First-principles data

With PBE, we obtain for In<sub>3</sub>Al (Pm-3m, no. 221) (remark: doubtful: the cell and its end members may not have kept one structure) a ΔH<sub>mix</sub> from the Fm-3m end members Al and In of 128.8 meV atom⁻¹.